{"compound": "FeCo3Pd2", "space_group": "P-3m1", "system": "(10-10) surface, 6.8 Å film", "method": "r2SCAN+rVV10", "N(E) within ~0.2 eV of EF [states/eV per atom]": 0.711, "spin polarization near the Fermi level [%]": -65.19, "maximum local spin moment [μB]": 3.014}
{"compound": "(100)-oriented Se3 Si1 Y4 surface", "space_group": "I4/mmm", "system": "film 14.3 angstroms in thickness", "method": "DFT (PBEsol)", "N(E) within ~0.2 eV of EF [states/eV per atom]": 0.378}
{"compound": "(110)-oriented Au2 Y3 Zn1 surface", "space_group": "P4/mmm", "system": "film 12.6 angstroms in thickness", "method": "HSEsol", "N(E) within ~0.2 eV of EF [states/eV per atom]": 0.593}
{"compound": "Ag4 Au1", "space_group": "I4/mmm", "method": "MS0", "N(E) within ~0.2 eV of EF [states/eV per atom]": 0.242}
{"compound": "(010)-oriented Au2 Co1 La5 surface", "space_group": "Pbam", "system": "film 18.6 angstroms in thickness", "method": "DFT (PBEsol)", "N(E) within ~0.2 eV of EF [states/eV per atom]": 1.047}
{"compound": "(11-20)-oriented C4 V3 Zr1 surface", "space_group": "R-3m", "system": "film 6.0 angstroms in thickness", "method": "HSE06 hybrid DFT", "N(E) within ~0.2 eV of EF [states/eV per atom]": 0.325}
{"compound": "(111)-oriented L12 VCo3 surface", "system": "film 10.0 angstroms in thickness", "method": "DFT (PBEsol)", "remark": "doubtful", "N(E) within ~0.2 eV of EF [states/eV per atom]": 1.072, "spin polarization near the Fermi level [%]": -37.84, "maximum local spin moment [μB]": 1.153}
{"compound": "In4GeS3", "space_group": "I4/mmm", "method": "HISS", "N(E) within ~0.2 eV of EF [states/eV per atom]": 0.221}
{"compound": "(110)-oriented Ni1 O2 Sb1 surface", "space_group": "C2221", "system": "film 8.8 angstroms in thickness", "method": "TM", "N(E) within ~0.2 eV of EF [states/eV per atom]": 0.146, "spin polarization near the Fermi level [%]": -72.71, "maximum local spin moment [μB]": 0.946}
{"compound": "W2B3", "space_group": "Imm2", "method": "DFT (PBEsol)", "N(E) within ~0.2 eV of EF [states/eV per atom]": 0.259, "Hill shear modulus [GPa]": 238.2, "E_VRH [GPa]": 580.2, "ν_VRH": 0.218, "vL (polycrystal) [km s⁻¹]": 6.912, "polycrystalline transverse sound velocity [km s⁻¹]": 4.150}
{"compound": "(010)-oriented Co1 Ni2 Te2 surface", "space_group": "Ibam", "system": "film 5.2 angstroms in thickness", "method": "r2SCAN+rVV10", "N(E) within ~0.2 eV of EF [states/eV per atom]": 1.117}
{"compound": "RhPd3As8", "space_group": "R-3", "system": "(0001) surface, 10.4 Å film", "method": "r2SCAN meta-GGA", "remark": "doubtful: the cells may differ in a second way, such as a distortion that only some of them made, so their differences needn't come from the stated change", "N(E) within ~0.2 eV of EF [states/eV per atom]": 0.445}
{"compound": "Ga2 Sc2 Zr1", "system": "slab model of the (101) surface, thickness t ≈ 12 Å (ordered-cell indices)", "method": "HISS", "N(E) within ~0.2 eV of EF [states/eV per atom]": 0.667}
{"compound": "LaIrGe2", "space_group": "Cmcm", "system": "(001) surface, 8.7 Å film", "method": "HSE06 hybrid DFT", "N(E) within ~0.2 eV of EF [states/eV per atom]": 0.468}
{"compound": "TaNb2Co9", "space_group": "R-3m", "system": "(0001) surface, 18.5 Å film", "method": "SOGGA", "N(E) within ~0.2 eV of EF [states/eV per atom]": 0.953, "spin polarization near the Fermi level [%]": -22.89, "maximum local spin moment [μB]": 1.038}
{"compound": "(100)-oriented Au4 Cu4 In1 surface", "space_group": "I4/m", "system": "film 8.0 angstroms in thickness", "method": "DFT (PBEsol)", "remark": "doubtful", "N(E) within ~0.2 eV of EF [states/eV per atom]": 0.324}